Computed values

Calculations on IrGeTe4 [P2/m] with rVV10 yield a volume per atom of 27.2 Å^3/atom.

Calculations on GaSb (gallium antimonide) [Pa-3] (+1.6% (111) biaxial strain, out-of-plane dimension fixed) with r²SCAN yield a mean density of states in a window of roughly ±0.4 eV centred on E_F of 0.138 states/eV per atom, an energy relative to the unstrained structure of 4.879 meV atom⁻¹ and an avg. in-plane stress (+ = tension) of 1.849 GPa.

With vdW-DF-cx, we obtain for CoNiCu [I4mm] a mean density of states in a window of roughly ±0.2 eV centred on E_F of 0.927 states/eV per atom, an average v_F of 3.109 10⁵ m/s, a spin polarization P close to the Fermi level of -62.96 % and a largest atomic spin magnetic moment of 1.595 μB.

Calculations on Cr3Pt13 [Amm2] with PET-OMat-S (machine-learned potential) (remark: not the ground state) yield a K_0 of 206 GPa.

With GGA-PBEsol, we obtain for Ca3SiO [Imma] ((010) biaxial strain, ε = -4.5%) an energy relative to the unstrained structure of 44.98 meV atom⁻¹ and an avg. in-plane stress (+ = tension) of -8.719 GPa.

With r²SCAN, we obtain for Rb2MgHgF6 [Fm-3m] a formation energy from the elements of -2.88 eV/atom.

Calculations on MoReGaC [P-3m1] with PET-OMat-S (machine-learned potential) yield a K_0 of 184 GPa.

Calculations on Ca2ZrS2Se2 [I4/mmm] with GGA-PBEsol yield a mean density of states in a window of roughly ±0.2 eV centred on E_F of 0.113 states/eV per atom.

Calculations on Lu3NbO7 [Pnma] with GGA-PBEsol (remark: doubtful) yield an average electron effective mass of 3.00 m₀.

With PBEsol+U, we obtain for Li14Mn2O9 [P-3] ((0001) biaxial strain, ε = +2%) a net spin moment of 0.40 μB/atom.

With r2SCAN+D3(BJ), we obtain for BiAlCl6 [R-3] a calculated band-gap energy of 3.63 eV.

With optB88-vdW, we obtain for Ta2Al3 [Cmcm] (at 10 GPa) a calculated band-gap energy of 0.00 eV.

With HSE, we obtain for Fe2AgGa3 [P4/mmm] (on the lattice of Fe2AgAl3) a mean density of states in a window of roughly ±0.2 eV centred on E_F of 0.202 states/eV per atom, a spin polarization P close to the Fermi level of 5.42 % and a largest atomic spin magnetic moment of 2.473 μB.

With r²SCAN, we obtain for BaHfP2 [R-3m] a formation energy from the elements of -1.32 eV/atom.

Calculations on CdCN2 (cadmium cyanamide) [R-3m] ((0001) biaxial strain, ε = -1.6%) with GLLB-SC (remark: doubtful) yield a m_h* (harmonic average over directions) of 0.866 m₀.

Calculations on CaTa2O6 [P4/mmm] (on the lattice of SrTa2O6) with GGA-PBEsol yield an isotropic shear modulus μ (Hill approximation) of 96.13 GPa, a Hill Young's modulus E_H of 247.7 GPa, a C11 of 420.9 GPa, a C12 of 52.11 GPa and a C13 of 97.77 GPa.